Simulation summary

According to HSE, a regular Si-Si bond with added S near the interface of SiO2 on Si(001) (0.2 Å from interface 2 on the amorphous SiO2 side) (remark: one site in one model; a metastable level; includes a wider rearrangement of the stack; this method missed its lab check) has a +2/+1 CTL with respect to the VBM of Si of 0.14 eV.
According to r²SCAN, a Si vacancy near the Si2N2O/Si(001) interface (3.5 Å into the Si from interface 2, at a site bonded to 4 Si) (remark: one site in one model; one charge is only metastable; includes a wider rearrangement of the stack; its rebonding leaves an atom further out short of a bond; the same calculation in HSE06 missed its lab check) has a +2/+1 CTL with respect to the VBM of Si of -0.60 eV.
At the r²SCAN level, an O vacancy near the interface of HfO2/SiO2 on the Si(001) substrate (interface 1 (upper Si(001) against SiO2) + 0.1 Å into a-SiO2) (remark: one site in one model; one charge is only metastable; a lower electronic state wasn't relaxed; the same calculation in HSE06 missed its lab check) shows a 0/-2 CTL with respect to the VBM of Si of 1.96 eV.